Computed values

compound; space group; system; method; remark; result
monoclinic HfO2; P21/c; Ca_Hf-Cu_i pair, charge 0, spin 1/2, about C1 symmetry; PBEsol on HSE06 geometries; -; "integrated spin density summed over all Ca sites 0.00 electrons; integrated spin density summed over all Cu sites 0.52 electrons; integrated spin density summed over all Hf sites 0.01 electrons; integrated spin density summed over all O sites 0.47 electrons"
the aqueous cleavage of the Si-N bond of Si(NH2)2F-NHSiH3 (a cluster model of silicon nitride) by H2PO4⁻; -; 3 further explicit waters, etchant at 1 mol/L, associative path; r2SCAN-D4/SMD//B3LYP-D4; "this method missed its lab check; the change with temperature is unreliable; probably overstates the barrier, as another protonated group would leave first; rough, as its top isn't a saddle; B3LYP-D4 and ωB97M-V disagree, so the saddle may be misplaced; ωB97M-V's Si-N barriers are far below those from measured etch rates"; "decadic logarithm of the Eyring–Polanyi rate per bond in s⁻¹ at 80 °C with etchant at 1 mol dm⁻³ 4.2; decadic logarithm of the Eyring–Polanyi rate per bond in s⁻¹ at 160 °C with etchant at 1 mol dm⁻³ 6.0"